Computed values

fcc Ni, at 6 GPa | DFT (PBEsol) | lattice constant a 3.433 Å | density 9.632 g/cc | mean nearest-neighbour (NN) spacing 2.428 Å | minimum distance from Ni to its nearest neighbors 2.428 Å | maximum distance from Ni to its first-shell neighbors 2.428 Å | volume strain εV -2.516 %; vs measured: Ni (fcc, Fm-3m) at ambient pressure: a = 3.524 Å (298 K), density = 8.9 g/cm³ (298 K)